{"compound": "powellite (CaMoO4)", "method": "DFT (LDA)", "remark": "doubtful", "hole eff. mass (directional harmonic avg.) [m_0]": 2.007}
{"compound": "InSiS3", "space_group": "P-31m", "method": "r2SCAN+D4", "hole eff. mass (directional harmonic avg.) [m_0]": 1.850}
{"compound": "GaGeO3", "space_group": "P-31m", "method": "DFT-PBEsol", "remark": "doubtful", "hole eff. mass (directional harmonic avg.) [m_0]": 0.472}
{"compound": "ScBrI2", "space_group": "P21/m", "method": "DFT-r2SCAN", "remark": "doubtful", "hole eff. mass (directional harmonic avg.) [m_0]": 0.544}
{"compound": "Na2PbHgCl6", "space_group": "R3", "method": "DFT (LDA)", "hole eff. mass (directional harmonic avg.) [m_0]": 1.408}
{"compound": "CdNiC2O6", "space_group": "R-3", "method": "PBEsol+SOC", "remark": "doubtful", "hole eff. mass (directional harmonic avg.) [m_0]": 2.314}
{"compound": "Fr5HF4", "space_group": "I4/m", "method": "mBEEF", "remark": "doubtful", "hole eff. mass (directional harmonic avg.) [m_0]": 1.674}
{"compound": "SrTaNO2", "space_group": "I4cm", "method": "DFT-PBEsol", "hole eff. mass (directional harmonic avg.) [m_0]": 0.485, "Hill-averaged shear modulus G_H [GPa]": 104.8, "VRH-averaged elastic modulus E [GPa]": 256.3, "stiffness matrix element C11 [GPa]": 305.4, "stiffness matrix element C12 [GPa]": 94.33, "stiffness matrix element C13 [GPa]": 97.04}
{"compound": "CsAuH2", "space_group": "R-3m", "method": "DFT-r2SCAN", "remark": "doubtful: it relaxed to a cell whose proportions differ from the given one's by over 8%", "hole eff. mass (directional harmonic avg.) [m_0]": 1.175}
{"compound": "Hf4N4AtBr3", "space_group": "Fmm2", "method": "optB88-vdW", "hole eff. mass (directional harmonic avg.) [m_0]": 0.568}
{"compound": "PdAl2F6", "space_group": "Fm-3m", "method": "TASK", "hole eff. mass (directional harmonic avg.) [m_0]": 1.765}
{"compound": "In2Ga2AlSb5", "space_group": "Imm2", "method": "DFT-r2SCAN", "hole eff. mass (directional harmonic avg.) [m_0]": 0.072}